DFT results

crystal & symmetry & system & functional & remark & result \\
\hline
LiAuSb & P4/nmm & - & PBEsol & - & formation energy from the elements -0.2 eV/atom \\
Ag3Al4 & Amm2 & - & PET-MAD-S 1.6 (machine-learned potential) & - & formation energy from the elements 0.1 eV/atom \\
rhombohedral Si$_2$CGe & R3m, rhombohedral & ε$_{biax}$ = +1.5% in the (0001) plane & PBE & - & N(E) within ~0.2 eV of E$_F$ 0.075 states/eV per atom; strain energy E$_s$ 4.280 meV atom⁻¹; avg. in-plane stress (+ = tension) 3.074 GPa \\
orthorhombic CrBa$_4$NaO$_6$ & Cmcm, orthorhombic & - & PBE+U & - & a-axis length 13.96 angstrom; lattice parameter b 5.668 angstrom; unit-cell edge length c 11.48 angstrom \\
rhombohedral AgNaClI & R3m, rhombohedral & pressure: 2 GPa & PBE & without LO-TO splitting & highest-frequency Γ mode without LO–TO splitting 161 1/cm \\
orthorhombic ordered W$_{0.25}$Mo$_{0.75}$S$_2$ & Imm2, orthorhombic & - & GFN1-xTB (tight binding) & doubtful: it relaxed to a cell whose proportions differ from the given one's by over 8% & calculated band gap E$_g$ 1.0 eV \\
α-NaOH & Cmcm & - & revPBE+D3(BJ) & - & CBM effective mass 0.52 m₀ \\
hexagonal ordered In$_{0.5}$Ga$_{0.5}$S & P6$_3$mc, hexagonal & same cell size and shape as InGaSe$_2$ & r2SCAN+rVV10 & - & softest optical mode frequency at q = 0 (negative if unstable) 13.40 1/cm \\